Simulation summary

| Crystal | Symmetry | System | Theory | Remark | Result |
|---|---|---|---|---|---|
| zinc-blende GaP | F-43m | W on Ga's site, charge +1, 2 unpaired electrons | DFT-r2SCAN | - | W self-force constant (same in all directions) 19.6 eV/Å² |
| 4H-SiC | P63mc | interstitial W, 4H polytype, neutral | DFT-HSE06 | from a small supercell, whose images affect the defect strongly | W self-force constant along the softest principal axis 28.3 eV/Å²; W self-force constant in the principal direction of intermediate stiffness 53.9 eV/Å²; largest eigenvalue of the on-site force-constant matrix of W 53.9 eV/Å² |
| cubic BAs | - | W atom occupying a B lattice site, charge -1, W relaxed off the site, like an interstitial beside a vacancy | DFT-PBEsol | rough, as its electronic state depends on the k-points; sensitive to a small gap between the defect's levels | W self-force constant along the softest principal axis 27.2 eV/Å²; W self-force constant in the principal direction of intermediate stiffness 27.9 eV/Å²; largest eigenvalue of the on-site force-constant matrix of W 30.2 eV/Å² |